Calculated properties

formula	system	method	remark	result
gas-phase insertion WH2Cp2 + SiH2 → WH(SiH3)Cp2	-	r²SCAN-D4//ωB97X-D3(BJ)	the same calculation in ωB97M-V missed its lab check on transition metals' reaction enthalpies	reaction enthalpy at 298 K -275.7 kJ/mol
the gas-phase reaction NbF4 → NbF3 + F	-	CCSD(T)//PBE0-D3(BJ)	not checked against measurements; a ground state's spin is unsure	reaction enthalpy at 298 K 549.8 kJ/mol
gas-phase reaction MoOF₄ + CH₃OH → MoO(CH₃O)F₃ + HF	-	ωB97M-V//ωB97X-D3(BJ)	this method missed its lab check on transition metals' reaction enthalpies	reaction enthalpy at 298 K -4.4 kJ/mol; Gibbs energy of reaction at 100 °C and 1 bar -3.4 kJ/mol; Gibbs energy of reaction at 200 °C and 1 bar -2.8 kJ/mol; Gibbs energy of reaction at 300 °C and 1 bar -2.2 kJ/mol; Gibbs energy of reaction at 400 °C and 1 bar -1.7 kJ/mol
gas-phase reaction Ta(CH3)3Cl2 → Ta(CH3)3Cl + Cl	-	RPBE//PBE0-D3(BJ)	not checked against measurements	reaction enthalpy at 298 K 392.1 kJ/mol
the gas-phase reaction SiH3(nBu) → SiH4 + C4H8	C4H8: 1-butene	CCSD(T)//PBE0-D3(BJ)	not checked against measurements	reaction enthalpy at 298 K 110.5 kJ/mol
the gas-phase reaction Al(acac)Cl2 → AlCl2 + acac	acac: acetylacetonate	r²SCAN+rVV10//PBE0-D3(BJ)	not checked against measurements	reaction enthalpy at 298 K 577.4 kJ/mol
gas-phase reaction ScBr₃ + N₂H₄ → Sc(NH₂NH)Br₂ + HBr	-	CCSD(T)//ωB97X-D3(BJ)	the same calculation in ωB97M-V missed its lab check on transition metals' reaction enthalpies	reaction enthalpy at 298 K 14.0 kJ/mol
the gas-phase abstraction Ru(Me-amd)2(CO)2 + H → Ru(CH3NC(CH2)NCH3)(Me-amd)(CO)2 + H2	Me-amd: N,N'-dimethylacetamidinate	ωB97M-V//ωB97X-D3(BJ)	this method missed its lab check on transition metals' reaction enthalpies	reaction enthalpy at 298 K -29.9 kJ/mol; Gibbs energy of reaction at 100 °C and 1 bar -33.9 kJ/mol; Gibbs energy of reaction at 200 °C and 1 bar -35.7 kJ/mol; Gibbs energy of reaction at 300 °C and 1 bar -37.7 kJ/mol; Gibbs energy of reaction at 400 °C and 1 bar -39.9 kJ/mol
the gas-phase reaction CH3C(O)CHO → OCHCO + CH3	-	CCSD(T)//PBE0-D3(BJ)	not checked against measurements	reaction enthalpy at 298 K 350.6 kJ/mol
gas-phase reaction TiCp(OMe)3 + NH3 → TiCp(NH2)(OMe)2 + MeOH	-	CCSD(T)//PBE0-D3(BJ)	not checked against measurements	reaction enthalpy at 298 K 61.8 kJ/mol
gas-phase reaction Zn(OiPr)2 + H2O → Zn(OH)(OiPr) + iPrOH	-	ωB97M-V//PBE0-D3(BJ)	not checked against measurements	reaction enthalpy at 298 K 0.3 kJ/mol; Gibbs energy of reaction at 298 K and 1 bar -12 kJ/mol; Gibbs energy of reaction at 500 K and 1 bar -23 kJ/mol; Gibbs energy of reaction at 700 K and 1 bar -34 kJ/mol
the gas-phase reaction SeH(OEt) → SeH(OH) + C2H4	-	ωB97M(2)//PBE0-D3(BJ)	not checked against measurements	reaction enthalpy at 298 K 70.9 kJ/mol
the gas-phase silylation PtCl2(CO)2 + Si2H6 → Pt(SiH3)Cl(CO)2 + SiH3Cl	-	CCSD(T)//ωB97X-D3(BJ)	not checked against measurements	reaction enthalpy at 298 K -113.3 kJ/mol
the gas-phase abstraction In(CH3)3 + Cl → In(CH2)(CH3)2 + HCl	-	CCSD(T)//ωB97X-D3(BJ)	-	reaction enthalpy at 298 K -10.2 kJ/mol
the gas-phase protolysis Ru(C2H5)Cp(CO)2 + HI → RuCpI(CO)2 + C2H6	-	PBE0-D3(BJ)//ωB97X-D3(BJ)	the same calculation in ωB97M-V missed its lab check on transition metals' reaction enthalpies	reaction enthalpy at 298 K -144.8 kJ/mol
gas-phase reaction BH2OC(CF3)(CHC(CF3)(O)) → BOC(CF3)(CHC(CF3)(O)) + H2	-	ωB97M(2)//PBE0-D3(BJ)	not checked against measurements	reaction enthalpy at 298 K 224.1 kJ/mol